DFT results

With r2SCAN, we obtain for the Geᵢ defect in TaSi₂ (P6₂22, No. 180) (remark: not checked against measurements; it pushes an atom of Si off its site) a solution energy (against bulk Ge) of 4.73 eV.

Calculations on the dissociative attachment process e + MnBr₂ → Br⁻ + MnBr in the gas phase with B2GP-PLYP-D3(BJ)//ωB97X-D3(BJ) (remark: not checked against measurements) yield a thermochemical threshold energy at 0 K of 0.67 eV.

With DD-PBE0, we obtain for F on O's site in amorphous Ga-Zn oxide (Ga:Zn = 1:5) (at an O site originally bonded to Zn at 1.93 Å, Zn at 1.95 Å, Zn at 1.95 Å, Zn at 2.02 Å, Fermi level at the conduction band minimum, against ½F2 and ½O2) (remark: a learned potential made the glass; not checked against measurements; one site in one model; the ion has left its site, so it's more like an interstitial near a neutral vacancy) a formation energy (charge -1) of -0.20 eV.

With ωB97M-V/SMD//B3LYP-D4 with 12 explicit outer waters, we obtain for [Mn(HO₂)(H₂O)₅]⁺(aq) = [Mn(HO₂)(OH)(H₂O)₄](aq) + H⁺(aq) (ligand, in any protonation state: peroxide) (remark: this method missed its lab check; the method's mean absolute error on like measurements is 1.6 log units) a pKa at 25 °C of 9.3 and a standard Gibbs energy of reaction at 25 °C of 53.1 kJ/mol.

With PBEsol ΔSCF on r2SCAN+rVV10 geometries, we obtain for a surface Zr atom (bonded to 7 O; 1.6 Å below the adsorbate-free surface's top heavy atom) beside reacted H2S (split into SH (on Zr) and H (on O)) on hydroxylated monoclinic ZrO2(-111), with 4.5 bridging OH per nm² (coverage 0.75 per nm²) (remark: its lab check passed, but had no case like this; its calibration, in a metal, may not carry over; other products may be lower; less sure for a transition metal in a compound) a core-level Zr 3d5/2 binding energy (from the vacuum level of the adsorbate-free surface, calibrated to one measured line) of 185.59 eV.

Calculations on zinc blende AlN co-doped with 4.17% Ca and 4.17% Ti on the cation sites (relaxed lattice parameters and positions (zero stress), one Al₄₄Ca₂Ti₂N₄₈ SQS, no configurational averaging) with HSE06 on r2SCAN+rVV10 geometries (remark: not checked against measurements) yield a highest filled level relative to the wurtzite phase's (aligned at the anions) of 0.56 eV and a lowest empty level relative to the wurtzite phase's (aligned at the anions) of -0.47 eV.

With harmonic transition-state theory on RPBE//rev-vdW-DF2, we obtain for the H-elimination step cyclo[CH₂CH₂CH₂CH₂CH₂CH₂]* → cyclo[CH₂CH₂CH₂CH₂CH₂CH]* + H* on an Mo(110) slab a log10 of the backward rate constant in s⁻¹ (300 °C, per site at unit coverages) of 3.9 and a log10 of the reaction probability per collision from the gas (300 °C) of -13.1.

With ωB97M-V/SMD//B3LYP-D4, we obtain for the first transition state in the aqueous cleavage of the Si-O bond of Si(OCH3)2(CH2OC(O)(C(CH3)(=CH2)))-OCH3 by OH⁻ (3 further explicit waters, etchant at 1 mol/L, associative path; at this point: Si-O forms) a Si-O Wiberg bond order (bond to the leaving group) of 0.71, an intrinsic atomic orbital charge on the central Si of 1.76 e, an intrinsic atomic orbital charge on the leaving O of -0.76 e and a Si-O Wiberg bond order (forming bond) of 0.13.

Calculations on a recoiling Si atom in Si3N4 (β-Si3N4 structure, bonded to 4 N, 182-atom cell at 0 K, kicked about 3° off the line of one of its bonds, away from that neighbour, 68° from pointing at a bonded neighbour, 87° from the c axis, on a line that passes 1.4 Å from the N atom 4.8 Å ahead, one trajectory after a recoil of 39.1 eV) with RPBE on r2SCAN geometries (remark: not checked against measurements) yield a potential energy over the perfect crystal's (at the trajectory's highest frame) of 30.21 eV.

Calculations on the gas-phase dissociative electron attachment e⁻ + TeH(OSiMe3) → TeH + OSiMe3⁻ with ωB97M-V//ωB97X-D3(BJ) (remark: not checked against measurements) yield a thermochemical threshold energy at 0 K of -0.31 eV.

With TASK on r2SCAN geometries, we obtain for SiGe (F-43m) with Bi on 1.56% of the Si sites (3.7×10²⁰ cm⁻³) (ordered alloy, periodic array of neutral dopants, at the undoped r2SCAN lattice, no spin-orbit coupling) (remark: the same calculation in HSE06 missed its lab check) a Fermi level above the valence band edge of 1.177 eV.

Calculations on the reaction Cl* + H* → HCl(g) (recombinative desorption) at an adatom and the nearest rest atom (N-H and Al-Cl) on otherwise H-covered AlN(0001)-2×2 with N adatoms (1.00 nm² cell) with ωB97M-V//r2SCAN+rVV10 (remark: r2SCAN+rVV10 missed its lab check on barriers; no saddle was found) yield an activation barrier of 5.03 eV.